Calculated properties

ordered Ir$_{2}$Ge$_{0.5}$Si$_{0.5}$ [P-6m2, hexagonal] was studied in DFT-PBE, where its ΔH$_{f}$ equals -0.14 eV/atom.

Within HSE06@PBE, ordered GeS$_{0.25}$Se$_{0.375}$Te$_{0.375}$ [Pmm2, orthorhombic] is found to have a calculated VBM–CBM gap of 0.45 eV.

Within PW91, LaYCo$_{4}$Au$_{4}$As$_{4}$ [Pm, monoclinic] (under uniaxial strain of +2% in the [100] direction) is found to have a magnetic moment of 0.14 Bohr magnetons per atom.

ordered Sn$_{0.25}$Ge$_{0.25}$Si$_{0.5}$O$_{2}$ [Cmm2, orthorhombic] (ε$_{biax}$ = -1% in the (001) plane) was studied in DFT-r2SCAN, where its unit cell dimension a equals 6.062 Å, its unit-cell edge length b equals 6.203 Å, its c lattice constant equals 5.790 Å, its ρ$_{calc}$ equals 5.728 g/cc, its nearest-neighbor distance averaged over all atoms equals 1.811 Å and its shortest O–neighbor distance in the first coordination shell equals 1.768 Å.

Within DFT-PBE, ordered Ba$_{0.75}$Ca$_{0.25}$Br$_{2}$ [Pm-3m, cubic] is found to have an atomic volume of 37.0 A^3/atom.

Within DFT-PBE, Zn$_{2}$NBr [Pnma, orthorhombic] is found to have an atomic volume of 18.8 A^3/atom.

Within MACE-MPA-0 (machine-learned potential), strontium niobium titanium oxide (Sr$_{2}$NbTiO$_{6}$) [P4/mmm, tetragonal] is found to have a G$_{Hill}$ of 90.19 GPa and a VRH Young's modulus of 230.5 GPa.

scandium copper sulfide (ScCuS$_{2}$) [P3m1, trigonal] was studied in PBE+U, where its harmonic mean of the directional hole effective masses equals 0.507 m0.

yttrium gallium nitride (YGaN$_{2}$) [R-3m, rhombohedral] was studied in SCAN, where its harmonic mean of the directional hole effective masses equals 0.716 m0.

Within DFT-r2SCAN, Ba2ZrPbO6 [Fm-3m] (remark: without LO-TO splitting) is found to have a highest optical phonon frequency at Γ of 750 cm-1.

nickel oxide [R-3m, rhombohedral] was studied in MS2, where its magnetic moment equals 0.00 Bohr magnetons per atom.

Within TPSS, copper silver chloride (CuAgCl$_{2}$) [P4/mmm, tetragonal] is found to have a calculated VBM–CBM gap of 0.36 eV.

cobalt silicide (Co$_{3}$Si$_{2}$) [P-6m2, hexagonal] (using the Ru$_{3}$Si$_{2}$ cell parameters) was studied in LAK, where its DOS near E$_{F}$ (about ±0.2 eV) equals 0.994 states/eV per atom, its spin polarization ratio near the Fermi energy equals -68.74 % and its maximum local spin moment equals 1.938 μB.

CSi9 [I-4m2] was studied in MACE-MPA-0 (machine-learned potential), where its atomic volume equals 18.1 A^3/atom.

Within DFT-PBEsol, TiCrAlC [P3m1] (+1.5% uniaxial strain along [0001]) is found to have a DOS near E$_{F}$ (about ±0.4 eV) of 0.624 states/eV per atom, an E(ε) − E(0) of 2.304 meV per atom and a uniaxial normal stress (compression negative) of 4.044 GPa.

Within GLLB-SC, ordered In$_{0.5}$Ga$_{0.5}$N [P3m1, trigonal] is found to have a conduction-band effective mass of 0.10 m0.